Task: estimate the r²SCAN result for an H atom (of a hydroxyl; nearest O at 1.002 and 1.62 Å; its O has Zn at 2.01 Å (which has 4 O), Zn at 2.02 Å (5 O), In at 2.17 Å (6 O)) at an O vacancy holding two H (charge +2; as one H on metal and a hydroxyl; the missing O was bonded to 1 In, 1 Ga and 1 Zn; nearest metals Ga at 1.8 Å, In at 2.4 Å, Zn at 2.5 Å, Zn at 3.0 Å and Ga at 3.6 Å) in InGaZnO4 (amorphous) (remark: such values missed their lab check, which had only other elements; a learned potential made the glass).
Answer: ²H quadrupole coupling C_Q (eQV_zz/h) 0.186 MHz and asymmetry parameter η of the electric field gradient tensor 0.02